Calculated properties

compound	case	functional	remark	result
gaseous CoCp(CO)	name: carbonyl(cyclopentadienyl)cobalt	ωB97M-V//ωB97X-D3(BJ)	-	spin multiplicity of the lowest electronic state 3
aqueous oxidation of the Si-Si bond of SiF-Si across the dimer of a nine-atom cage cut from Si(100) and capped with H (a cluster model of silicon) by peracetic acid	3 further explicit waters, etchant at 1 mol/L, multistep oxidation	PBE0-D3(BJ)/SMD//B3LYP-D4	this method missed its lab check	overall free-energy barrier ΔG‡ (25 °C, largest climb from the reactants or any earlier minimum) 66.6 kJ/mol; lg(k/s⁻¹) per bond from Eyring theory at 25 °C and c(etchant) = 1 mol/L 1.1
gas-phase reaction VCl3(NHMe) → VCl3 + NHMe	-	a collision-limit estimate on ωB97M-V//PBE0-D3(BJ)	not checked against measurements; unsure, as CCSD(T) disagrees	common logarithm of an upper bound on the high-pressure-limit rate constant in s⁻¹ at 200 °C -9.4; common logarithm of an upper bound on the high-pressure-limit rate constant in s⁻¹ at 300 °C -4.5; common logarithm of an upper bound on the high-pressure-limit rate constant in s⁻¹ at 400 °C -1.0
clean copper (111) surface	ordered monolayer of the alkyne C14H26 (R-C≡CH → RCC* + ½ H2, R = dodecyl), 4.55 molecules per nm², 1 per cell	optB88-vdW on rev-vdW-DF2 geometries	not checked against measurements; noisy by about 0.05 eV	substrate workfunction (WF) before SAM deposition 5.06 eV
a-InGaZnO₄	In atom (with a share of the trapped electrons; neighbours O at 2.07, 2.19, 2.37, 2.37 and 2.46 Å; nearest metal Zn at 2.71 Å; 2.0 Å from the defect) at an O vacancy (charge 0; the missing O was bonded to 1 In and 3 Zn; nearest metals Zn at 1.7 Å, Zn at 1.9 Å, In at 2.0 Å, Zn at 2.5 Å and Ga at 3.5 Å)	HSE06 on r2SCAN geometries	such values missed their lab check, which had only other elements; a learned potential made the glass; it may ionize in a larger cell	¹¹⁵In NMR quadrupolar coupling parameter C_Q -337 MHz; EFG tensor asymmetry 0.74
rutile TiO2 with 1 Al for Ti and 1 F for O in 8 formula units	lowest arrangement found, (101) film clamped to the lattice of RuO2, space group P1, the ideal rutile cell's axes	r2SCAN+rVV10	this method missed its lab check; for one orientation of the dopants; r2SCAN+rVV10 missed a lab check of how strain shifts anatase's soft mode; undoped rutile TiO2 comes out much too soft	soft-mode frequency ωs in the a direction 76 cm^-1; b-axis soft-mode frequency 169 cm^-1; polar soft-mode frequency ωSM along c 125 cm^-1; soft-mode fraction of the ionic dielectric constant along a 0.12; fractional soft-mode contribution to ε_ion along b 0.17; relative contribution of the soft mode to the lattice dielectric constant along c 0.58
reaction TeCl(NH₂)(g) + e⁻ → Te(NH₂)⁺(g) + Cl⁻(g) + e⁻	-	B2GP-PLYP-D3(BJ)//ωB97X-D3(BJ)	not checked against measurements; a ground state's spin is unsure	0 K thermochemical limit for the reaction 7.27 eV
antipolar orthorhombic (Pbca) Hf0.5Zr0.5O2 with Ti on 6.25% of the cation sites	clamped to the polar phase's (001) plane at +3% biaxial strain, in its own lowest orientation, one quasi-random Hf15Zr15Ti2O64 cell	PBEsol	not checked against measurements	relative energy (polar Pca2_1 film = 0) -10.1 meV per formula unit